First-principles data

ReNClF5 [P21/m] / r²SCAN+rVV10 / splitting of the top two valence bands 0.00 eV